O vacancy plus S close to the interface between amorphous Al<sub>2</sub>O<sub>3</sub> and β-phase Ga<sub>2</sub>O<sub>3</sub>(-201), 1.1 Å into the β-Ga2O3 from interface 1; DFT-HSE06 (remark: one site in one model; this method missed its lab check); isotropic S-33 hyperfine coupling constant of the atom with the largest spin density, charge state +1 51.0 MHz
S substituting for O near the interface of amorphous HfO<sub>2</sub> on single-layer MoS<sub>2</sub>, 1.4 Å into the amorphous HfO2 from interface 2, at a site bonded to 3 Hf; HSE06+D3(BJ) (remark: one site in one model; this method missed its lab check); isotropic S-33 hyperfine coupling constant of the atom with the largest spin density, charge state +1 41.6 MHz